formula  case  method  remark  result
unpassivated silicon (100) in the p(2×2) tilted-dimer structure  C atom (bonded to 2 H, C and S) of intact adsorbed BuSH, coverage = 0.85/nm2  r2SCAN ΔSCF on r2SCAN+rVV10 geometries  not checked against measurements  initial-state part of the C 1s shift (relative to C bonded to 2 H, C and S in gaseous BuSH) 1.46 eV
pristine Ru(0001)  C atom (in C4H12N2Si; bonded to 3 H and N; one of 4 alike) of reacted SiH2(NMe2)2 (split into C4H13N2Si (on Ru) and H (on Ru)), coverage = 0.99/nm2  r2SCAN ΔSCF on r2SCAN+rVV10 geometries  not checked against measurements; other products may be lower  initial-state part of the C 1s shift (relative to C bonded to 3 H and N in gaseous SiH2(NMe2)2, after adding the adsorbate-free surface's work function) 1.21 eV
bare TiN (100) substrate  C atom (bonded to 2 H, O and C) of intact adsorbed SiMe3(OEt), coverage = 0.86/nm2  r2SCAN ΔSCF on r2SCAN+rVV10 geometries  not checked against measurements  initial-state part of the C 1s shift (relative to C bonded to 2 H, O and C in gaseous SiMe3(OEt), after adding the adsorbate-free surface's work function) 0.89 eV
Ir(111) surface with a 1/4 ML (2×2) oxygen overlayer in fcc hollow sites  C atom (bonded to 3 C and Ru; one of 2 alike) of intact adsorbed Ru(EtCp)2, coverage = 0.98/nm2  r2SCAN ΔSCF on r2SCAN+rVV10 geometries  not checked against measurements; partly dissociated, with a bond stretched by over 18%  initial-state part of the C 1s shift (relative to C bonded to 3 C and Ru in gaseous Ru(EtCp)2, after adding the adsorbate-free surface's work function) 2.13 eV
Mo(110)-(2×1) with 0.5 ML of O in threefold hollow sites  C atom (bonded to H, 2 C and Hf; one of 5 alike) of intact adsorbed HfCp(NMe2)3, coverage = 0.89/nm2  r2SCAN ΔSCF on r2SCAN+rVV10 geometries  not checked against measurements; at best metastable, as a reacted form is lower  initial-state part of the C 1s shift (relative to C bonded to H, 2 C and Hf in gaseous HfCp(NMe2)3, after adding the adsorbate-free surface's work function) 1.47 eV